Computed values

At the PBE+U level, BVO4 (space group Cmmm) shows an electron effective mass of 0.48 electron masses.
At the LAK level, Fe3Ir (space group Cmmm) (external pressure of 4 GPa) shows a density of states within about 0.2 eV of the Fermi level of 0.493 states/eV per atom, a mean Fermi velocity of 4.941 10⁵ m/s, a spin polarisation near the Fermi level of -45.24 % and a largest spin moment on one atom of 3.017 μB.
At the PET-OMat-S (machine-learned potential) level, PdSi (space group Pmmn) (external pressure of 1.5 GPa) shows an enthalpy relative to the Pnma structure of 28.53 meV/atom.
At the DFT (PBE) level, OsMn2C2 (space group P4/mbm) shows a magnetic moment of 0.00 μB per atom.
At the DFT (PBEsol) level, Ni2CdSiO6 (space group P-3m1) shows a formation energy of -1.11 eV per atom.
At the DFT (PBE) level, InBN2 (space group Pmmn) shows a volume of 12.0 Å³ per atom.
At the DFT (PBEsol) level, WMoO6 (space group Imma) shows a formation energy of -2.08 eV per atom.
According to DFT (PBE), CuCs2Cl4 (space group I4/mmm) has a calculated band gap of 0.00 eV.
At the vdW-DF-cx level, TiCdO2Cl2 (space group Pmm2) shows an electron effective mass of 0.99 electron masses.
According to DFT (PBEsol), ZrHf (space group P-6m2) (biaxially strained by -1% in the (0001) plane) has a strain normal to the (0001) plane of 0.778 %.
According to PET-OMat-S (machine-learned potential), CsPbCl3 (space group Pnma) has a formation energy of -1.70 eV per atom.
According to SevenNet-0+D3(BJ) (machine-learned potential), BiTiO3 (space group R-3) (remark: doubtful: it relaxed to a cell whose proportions differ from the given one's by over 8%) has a bulk modulus of 47 GPa.
At the DFT (PBE) level, Ga3YO6 (space group R3) (biaxially strained by -2% in the (0001) plane) (remark: doubtful) shows a hole mass (harmonic mean over directions) of 2.741 m_e.
At the DFT (PBEsol) level, Sn4Ge3Si5 (space group Cm) (+1% biaxial strain in the (100) plane) shows a volume of 26.9 Å³ per atom.
According to DFT (PBE), HgZn3S3Se (space group Pm) has a formation energy of -0.72 eV per atom.
At the PET-OMat-S (machine-learned potential) level, AlCuMo2 (space group P4/mmm) (remark: doubtful: the cell is unstable against strain in DFT) shows an elastic constant C11 of 210.2 GPa, an elastic constant C12 of 242.5 GPa, an elastic constant C13 of 114.0 GPa, an elastic constant C33 of 273.8 GPa and an elastic constant C44 of 92.45 GPa.